{"formula": "indium dangling bond with two P neighbours and one O neighbour plus an added Cl atom, near an Al₂O₃/InP(001) (In-terminated) interface", "case": "in InP, 0.3 Å from the lower cation-terminated InP(001)/Al₂O₃ interface (no. 2)", "xc": "HSE06 hybrid DFT", "remark": "one site in one model; the site was built around H, so may be tight; a lower structure may be missing; the passivant also bonds to other atoms; not checked against measurements", "energy gain on capture of a free Cl atom (positive if bound) without change of the charge state 0 [eV]": 3.67}
{"formula": "Ge dangling bond (backed by three O) with added Cl near the interface of nitrided GeO2 on Ge(001)", "case": "within non-crystalline GeO₂, 5.1 Å from interface no. 1", "xc": "HISS", "remark": "one site in one model; the defect moves or rebonds away from this site; the site was built around H, so may be tight; a lower structure may be missing; not checked against measurements", "dissociation energy to release a free Cl atom with the Fermi level at the VBM of Ge (positive if bound) [eV]": 3.41}
{"formula": "oxygen-vacancy–chlorine complex near the interface of o-Hf₀.₅Zr₀.₅O₂(100) grown on a-SiO₂", "case": "located 0.7 Å inside the orthorhombic Hf₀.₅Zr₀.₅O₂ layer from interface 1", "xc": "HSE06 hybrid DFT", "remark": "one site in one model; a lower state of another sort isn't counted; not checked against measurements", "binding energy (positive if bound) relative to a free Cl atom (Fermi level at the VBM of orthorhombic Hf0.5Zr0.5O2) [eV]": -1.28, "binding energy (positive if bound) relative to a free Cl atom (Fermi level at mid-gap of orthorhombic Hf0.5Zr0.5O2) [eV]": 1.50}
{"formula": "an O vacancy with added Cl near the interface of amorphous HfO2 on amorphous InGaZnO4", "case": "5.7 Å into the amorphous HfO2 from interface 1", "xc": "HSE06 hybrid DFT", "remark": "one site in one model; a lower structure may be missing; the passivant doesn't stay bonded at the defect; includes a wider rearrangement of the stack; its depth differs with its charge; not checked against measurements", "binding energy with respect to atomic Cl (positive = exothermic binding) at EF = EV of amorphous InGaZnO₄ [eV]": 2.67, "binding energy with respect to atomic Cl (positive = exothermic binding) at EF = EV + Eg/2 of amorphous InGaZnO₄ [eV]": 1.36}